VMo7 (R-3m), neutral V-on-Mo antisite (site 2 of 3), 32-atom cell, V-rich by r2SCAN+SOC (remark: doubtful: it includes the strain energy of another functional's geometry) => defect formation energy -0.4 eV
ZrCu6Ga6 intermetallic (C2/m), neutral vacant Ga site (site 1 of 3), 26-atom cell, μi = μi(pure element) by DFT (r2SCAN) => defect formation energy 1.7 eV
ordered Cd0.5Hg0.5Te (P3_121), neutral interstitial Cu, 36-atom cell, μi = μi(pure element) by DFT (LDA) (remark: doubtful: it includes the strain energy of another functional's geometry) => defect formation energy 1.0 eV
ThPtIn intermetallic (P-62m), neutral Pt antisite on the Th site, 27-atom cell, μi = μi(pure element) by hybrid DFT (HSE06) (remark: doubtful: it includes the strain energy of another functional's geometry) => defect formation energy 2.5 eV
sodium silver chloride (NaAgCl6) (P-1), neutral Na self-interstitial, 32-atom cell, μi = μi(pure element) by DFT (LDA) (remark: doubtful: it includes the strain energy of another functional's geometry) => defect formation energy -3.2 eV
La5Pt2Sn intermetallic (Fmmm), neutral vacant La site (site 1 of 3), 32-atom cell, μi = μi(pure element) by DFT (r2SCAN) => defect formation energy 1.0 eV
magnesium cadmium zinc telluride (MgCdZn8Te10) (P1), neutral Zn antisite on the Te site (site 8 of 10), 40-atom cell, μi = μi(pure element) by WC (remark: doubtful: it includes the strain energy of another functional's geometry) => defect formation energy 4.5 eV
In7P2As4Sb (R3m), neutral P vacancy (site 1 of 2), 42-atom cell, from the pure elements by r2SCAN+D4 (remark: doubtful: it includes the strain energy of another functional's geometry) => defect formation energy 2.8 eV
Pb4Sn2S3Se3 (Pmm2), neutral vacant Se site (site 2 of 3), 24-atom cell, μi = μi(pure element) by MS1 => defect formation energy 2.0 eV
SrGe2O5 (P-1), neutral H interstitial, 48-atom cell, from the pure elements by hybrid DFT (HSE06) (remark: doubtful: it includes the strain energy of another functional's geometry) => defect formation energy 1.9 eV
Ag7Cu intermetallic (P4/mmm), neutral vacant Ag site (site 2 of 4), Cu-rich limit, 32-atom supercell by SG4 (remark: doubtful: it includes the strain energy of another functional's geometry) => defect formation energy 1.2 eV
scandium telluride (ScTe3), neutral vacant Te site (6-fold site) in a sheet, Sc-rich limit, 32-atom supercell by mBEEF (remark: doubtful: it includes the strain energy of another functional's geometry) => defect formation energy -0.7 eV
ZnN6 (P1), neutral Cl interstitial, 28-atom cell, Zn-rich by DFT (r2SCAN) => defect formation energy 0.8 eV
CaLaNi4In2 intermetallic (Pmm2), neutral Ni antisite on the Ca site, 32-atom cell, μi = μi(pure element) by BLYP (remark: doubtful: it includes the strain energy of another functional's geometry) => defect formation energy 1.8 eV
Y3Ir2Pd intermetallic (Cmmm), neutral Pd antisite on the Ir site, 24-atom cell, μi = μi(pure element) by DFT-PBEsol => defect formation energy -0.3 eV
copper mercury gallium telluride (CuHg2GaTe4) (I-4), neutral vacant Te site, 32-atom cell, μi = μi(pure element) by hybrid DFT (HSE06) (remark: doubtful: it includes the strain energy of another functional's geometry) => defect formation energy 2.0 eV
La5GaAl2 intermetallic (I4/mcm), neutral vacant La site (6-fold site), 32-atom cell, μi = μi(pure element) by vdW-DF2 (remark: doubtful: it includes the strain energy of another functional's geometry) => defect formation energy 0.7 eV
Sr4N2BrI (R-3m), neutral Sr vacancy (site 1 of 2), 32-atom cell, from the pure elements by DFT (r2SCAN) => defect formation energy 4.4 eV
ordered W0.75Mo0.25Si2 (P4/mmm), neutral Mo antisite on the W site (site 2 of 2), 48-atom cell, μi = μi(pure element) by hybrid DFT (HSE06) (remark: doubtful: it includes the strain energy of another functional's geometry) => defect formation energy -0.6 eV
InGa2Al2N5 (Imm2), neutral O interstitial, 30-atom cell, from the pure elements by r2SCAN+rVV10 => defect formation energy 1.1 eV
Sc6As2Te3Se (C2/m), neutral vacant Sc site (next to 1 As, 2 Se and 3 Te), 36-atom cell, μi = μi(pure element) by OFR2 (remark: doubtful: it includes the strain energy of another functional's geometry) => defect formation energy 1.1 eV
Sr6N2OF3 (C2/m), neutral N self-interstitial, 36-atom cell, μi = μi(pure element) by r2SCAN+D3(BJ)-ATM (remark: doubtful: it includes the strain energy of another functional's geometry) => defect formation energy -3.6 eV
magnesium rhodium zinc oxide (MgRh3Zn2O8) (R-3m), neutral vacant Rh site, 28-atom cell, μi = μi(pure element) by r2SCAN+D3(BJ)+SOC (remark: doubtful: it includes the strain energy of another functional's geometry) => defect formation energy 4.2 eV
SrIrRh2Ga4 intermetallic (R-3m), neutral Ir antisite on the Ga site (13-fold site), 32-atom cell, μi = μi(pure element) by r2SCAN+D3(BJ)+SOC (remark: doubtful: it includes the strain energy of another functional's geometry) => defect formation energy 2.2 eV